| Crystal | Space group | Functional | Result |
|---|---|---|---|
| Hg₂Se₂U | C2/m, #12 | r²SCAN+rVV10 | Hg 5d electron count per atom (filled states) 10; Hg 5d-band center vs. EF (occupied states) -6.89 eV; U 6d electron count per atom (filled states) 2.2; U 5f electron count per atom (filled states) 3.0; U 5f-band center vs. EF (occupied states) -0.73 eV; Se 4p electron count per atom (filled states) 4.5 |
| In₂NiPt₃Y₂ | P3m1, #156 | DFT (r2SCAN) | In 5s electron count per atom (filled states) 1.2; In 5s-band center vs. EF (occupied states) -6.24 eV; In 5p electron count per atom (filled states) 2.2; In 5p-band center vs. EF (occupied states) -3.27 eV |
| C₉H₂₂ClNO₆ | P1̄, #2 | r²SCAN+rVV10 | N 2p electron count per atom (filled states) 3.4; centre of gravity of the occupied N 2p states with respect to the top of the valence band -6.60 eV; Cl 3p electron count per atom (filled states) 5.6; centre of gravity of the occupied Cl 3p states with respect to the top of the valence band -0.78 eV |
| Ba₂F₈La | I4/mmm, #139 | DFT (r2SCAN) | F 2p electron count per atom (filled states) 5.6; F 2p-band center vs. EF (occupied states) -1.68 eV |
| BaPt2SnSb | P21/m | DFT (r2SCAN) | Ba 5p electron count per atom (filled states) 6.0; Ba 5p-band center vs. EF (occupied states) -13.63 eV; Pt 5d electron count per atom (filled states) 9.2; Pt 5d-band center vs. EF (occupied states) -3.41 eV; Sn 5s electron count per atom (filled states) 1.6; Sn 5s-band center vs. EF (occupied states) -7.71 eV |
| Mo₂NbVW | P2₁/m, #11 | DFT (r2SCAN) | Nb 4d electron count per atom (filled states) 4.3; Nb 4d-band center vs. EF (occupied states) -2.19 eV; V 3d electron count per atom (filled states) 3.8; V 3d-band center vs. EF (occupied states) -1.54 eV; W 5d electron count per atom (filled states) 4.9; W 5d-band center vs. EF (occupied states) -2.45 eV |
| FeSn₃Y | Cmmm, #65 | DFT (r2SCAN) | Y 4d electron count per atom (filled states) 2.1; Y 4d-band center vs. EF (occupied states) -2.30 eV; Fe 3d electron count per atom (filled states) 6.9; Fe 3d-band center vs. EF (occupied states) -2.33 eV; Sn 5s electron count per atom (filled states) 1.4; Sn 5s-band center vs. EF (occupied states) -7.83 eV |
| Fe₈Sc₃Ta | P3m1, #156 | DFT (r2SCAN) | Sc 3d electron count per atom (filled states) 2.0; Sc 3d-band center vs. EF (occupied states) -1.69 eV; Ta 5d electron count per atom (filled states) 4.0; Ta 5d-band center vs. EF (occupied states) -2.32 eV; Fe 3d electron count per atom (filled states) 6.8; Fe 3d-band center vs. EF (occupied states) -2.29 eV |
| Ta4V2C3S3 | C2/c | DFT (r2SCAN) | Ta 5d electron count per atom (filled states) 3.9; Ta 5d-band center vs. EF (occupied states) -4.60 eV; V 3d electron count per atom (filled states) 3.9; V 3d-band center vs. EF (occupied states) -2.76 eV; C 2p electron count per atom (filled states) 3.4; C 2p-band center vs. EF (occupied states) -5.17 eV |
| MnPo2O6 | P21/c | r²SCAN+U | Mn 3d electron count per atom (filled states) 4.8; centre of gravity of the occupied Mn 3d states with respect to the top of the valence band -3.75 eV; Po 6p electron count per atom (filled states) 1.7; centre of gravity of the occupied Po 6p states with respect to the top of the valence band -4.09 eV; O 2p electron count per atom (filled states) 4.9; centre of gravity of the occupied O 2p states with respect to the top of the valence band -2.48 eV |
| La2SnBi5 | Cmmm | r²SCAN+rVV10 | La 5d electron count per atom (filled states) 2.1; La 4f electron count per atom (filled states) 0.2; La 4f-band center vs. EF (occupied states) -1.11 eV; Sn 5s electron count per atom (filled states) 1.6; Sn 5s-band center vs. EF (occupied states) -6.86 eV; Sn 5p electron count per atom (filled states) 2.4 |
| GeMoSc | Pnma, #62 | DFT (r2SCAN) | Sc 3d electron count per atom (filled states) 1.9; Sc 3d-band center vs. EF (occupied states) -1.65 eV; Mo 4d electron count per atom (filled states) 5.3; Mo 4d-band center vs. EF (occupied states) -2.15 eV; Ge 4s electron count per atom (filled states) 1.3; Ge 4s-band center vs. EF (occupied states) -9.05 eV |
| Ag₄I₂O₄Se | Pna2₁, #33 | DFT (r2SCAN) | O 2p electron count per atom (filled states) 4.9; centre of gravity of the occupied O 2p states with respect to the top of the valence band -3.86 eV |
| At₂Cl₃Cs₅ | C2/m, #12 | r²SCAN+rVV10 | Cs 5p electron count per atom (filled states) 6.0; centre of gravity of the occupied Cs 5p states with respect to the top of the valence band -7.02 eV; At 6p electron count per atom (filled states) 5.7; centre of gravity of the occupied At 6p states with respect to the top of the valence band -0.35 eV; Cl 3p electron count per atom (filled states) 5.8; centre of gravity of the occupied Cl 3p states with respect to the top of the valence band -1.25 eV |
| Rh2Ir3Cu | C2/c | DFT (r2SCAN) | Rh 4d electron count per atom (filled states) 8.2; Rh 4d-band center vs. EF (occupied states) -3.13 eV; Ir 5d electron count per atom (filled states) 7.8; Ir 5d-band center vs. EF (occupied states) -3.72 eV; Cu 3d electron count per atom (filled states) 9.7; Cu 3d-band center vs. EF (occupied states) -2.78 eV |
| HgIr2S4 | Fd-3m | DFT (r2SCAN) | Hg 5d electron count per atom (filled states) 9.9; centre of gravity of the occupied Hg 5d states with respect to the top of the valence band -6.97 eV; Ir 5d electron count per atom (filled states) 7.6; centre of gravity of the occupied Ir 5d states with respect to the top of the valence band -2.64 eV; S 3p electron count per atom (filled states) 4.5; centre of gravity of the occupied S 3p states with respect to the top of the valence band -4.10 eV |